InGaZnO4 in a low-density amorphous state at 5.53 g/cm³, O atom (bonded to 1 In and 2 Ga; 3.79 Å from the defect) at interstitial H (charge +1; as a hydroxyl; nearest metals Ga at 2.4 Å, Ga at 2.6 Å, Zn at 2.6 Å, Zn at 2.9 Å and Ga at 3.0 Å) by LAK on r²SCAN geometries (remark: such values missed their lab check; a learned potential made the glass) → oxygen-17 quadrupolar coupling C_Q 4.77 MHz